DFT results

CsRbZn2Br6 (P-6m2) was studied in PET-OMat-S (machine-learned potential), where its cell volume per atom equals 33.3 A^3/atom.

Within DFT-r2SCAN, the Si_{Ge} defect in Pd4Al3Ge (R3) (on 1 of 4 sublattice sites) is found to have a near-Fermi-level density of states (DOS, window half-width ≈ 0.4 eV) of 0.206 states/eV per atom.